formula; symmetry; theory; remark; largest lasting magnetic moment of any d shell in the paramagnetic regime [μB]; max. d-shell μ_inst [μB]
MnCr2TeO8; Cmmm; PBEsol+DMFT; not the ground state; 2.970; 3.123